First-principles data

With r2SCAN+D3(BJ), we obtain for CBr4 (Cmc21) an effective mass of electrons of 1.90 mₑ.
Calculations on alpha-CF4 (C2/c) with optB86b-vdW yield an effective mass of electrons of 0.69 mₑ.
Calculations on FeCs$_2$Se$_2$ (Ibam, No. 72) with DFT (r2SCAN) (remark: doubtful) yield an effective mass of electrons of 1.51 mₑ.
Calculations on SnCdK$_2$I$_6$ (R3, No. 146) (+2% biaxial strain parallel to (0001)) with hybrid DFT (HSE06) yield an effective mass of electrons of 0.35 mₑ.